DFT results

Ti3O5 (C2/m); r2SCAN, harmonic; lowest optical phonon at Γ (negative if imaginary) by r2SCAN 199 cm⁻¹; highest phonon at Γ without the LO shift by r2SCAN 670 cm⁻¹; lowest phonon among the waves that double the cell (negative if imaginary) by r2SCAN -15 cm⁻¹; most imaginary phonon (negative, or 0 if there is none) by r2SCAN -15 cm⁻¹; top of the phonon spectrum by r2SCAN 687 cm⁻¹
RaTcO3 (Pm-3m); harmonic phonons (r2SCAN, with PBEsol+U's Born charges); lowest optical phonon at Γ (negative if imaginary) by r2SCAN 144 cm⁻¹; highest phonon at Γ without the LO shift by r2SCAN 426 cm⁻¹; lowest phonon among the waves that double the cell (negative if imaginary) by r2SCAN 87 cm⁻¹; most imaginary phonon (negative, or 0 if there is none) by r2SCAN 0 cm⁻¹; top of the phonon spectrum by r2SCAN 687 cm⁻¹; mean phonon frequency by r2SCAN 302 cm⁻¹